First-principles data

| compound | symmetry | functional | density of states at the Fermi energy [per eV per atom] |
|---|---|---|---|
| Fe3Ti(PO4)6 | R3 | r²SCAN+U | 0.25 |
| Pd4Cu3 | R-3m | DFT-r2SCAN | 0.74 |
| Hf2TaNi9 | P4/mmm | DFT-r2SCAN | 0.87 |
| Sr5Mg4Zn | P4/mmm | DFT-r2SCAN | 0.82 |